First-principles data

- Ba2ZnTeO6 (Fm-3m): DFT (PBEsol) (remark: doubtful) mean electronic relative permittivity 4.954, long-wavelength refractive index (mean over directions) 2.226
- BaCdO₂ (#152): HSE06 hybrid DFT energy of formation -1.82 eV per atom
- VTe₂ (#164), +3.6% [11̄00]/[0001] shear strain: rVV10 mean distance to the nearest neighbour 2.738 Å, shortest distance from Te to its first shell of neighbours 2.738 Å, longest distance from Te to its first shell of neighbours 2.747 Å
- Ti4Ir3RhSb4 (P-43m): PET-OMAD-S (machine-learned potential) bulk modulus 154 GPa
- Ni₂AlGa (#123): r2SCAN+rVV10 density of states within about 0.2 eV of the Fermi level 0.410 states/eV per atom, mean Fermi velocity 6.898 10⁵ m/s
- ReNi₂ (#63): HSE06 hybrid DFT energy of formation 0.08 eV per atom
- Ir₂CuAl (#225): r2SCAN meta-GGA lowest optical phonon at the zone centre (negative if imaginary) 138.7 cm⁻¹
- ZrSn3SSe7 (P3m1): r2SCAN+D3(BJ) lowest optical phonon at the zone centre (negative if imaginary) 15.60 cm⁻¹
- PbPtO4 (P2/m): DFT (PBEsol) bulk modulus 143 GPa
- Nb2WMo9 (Immm): HSE06 hybrid DFT energy of formation -0.07 eV per atom
- Sc₄ZrN₄ (#87): r2SCAN meta-GGA resistivity from phonons at 300 K (in the basal plane) 23.59 μΩ cm, resistivity from phonons at 300 K (along c) 38.77 μΩ cm, electron-phonon coupling constant λ 0.283, electrons' mean free path at 300 K 8.673 nm
- Mg₃Mn₂HgSe₆ (#156): MACE-MPA-0 (machine-learned potential) (remark: not the ground state) volume 27.5 Å³ per atom
- Cd₂Pb₂ZnSe₅ (#160): DFT (PBEsol) calculated smallest direct gap 0.813 eV
- ZrZn₂Sb (#119): DFT (PBEsol) volume 18.1 Å³ per atom
- Hf₃WSe₅Te₃ (#156): rVV10 calculated band gap 0.00 eV
- Ta2TiVSi4 (Pmm2): HSE06 hybrid DFT energy of formation -0.38 eV per atom
- SnPt₂S₄Se₂ (#156), +1.5% strain applied along the [11̄00] axis: rVV10 volume 21.5 Å³ per atom
- Pd₇PtB₄ (#8): r2SCAN meta-GGA density of states within about 0.4 eV of the Fermi level 0.256 states/eV per atom, highest zone-centre vibration of the computed cell 671.7 cm⁻¹, energy of mixing from Pd2B and Pt2B in the Pnnm structure -12.74 meV/atom
- Fr2MnI2Cl4 (I4/mmm), +1% biaxial strain in the (001) plane: optB88-vdW+U net moment 0.33 μB per atom
- CaPbSO₆ (#149): DFT (PBEsol) lowest optical phonon at the zone centre (negative if imaginary) 61.24 cm⁻¹, mean electronic relative permittivity 4.381, long-wavelength refractive index (mean over directions) 2.093
- Li2ZnBr4 (I-4): SevenNet-l3i5 (machine-learned potential) elastic constant C44 5.54 GPa, highest zone-centre vibration of the computed cell 311.0 cm⁻¹, Poisson's ratio (Hill average) 0.347, longitudinal speed of sound in a polycrystal 2.115 km/s, transverse speed of sound in a polycrystal 1.025 km/s, elastic Debye temperature 112.0 K
- DyHBr2 (P63/mmc): LDA+U largest spin moment on one atom 4.828 μB
- ZnInGaSe₄ (#82): r2SCAN+D3(BJ)-ATM mean electronic relative permittivity 6.864, long-wavelength refractive index (mean over directions) 2.620
- Ta₂InAl (#119): DFT (PBEsol) (remark: without LO-TO splitting) top optical phonon 273 cm⁻¹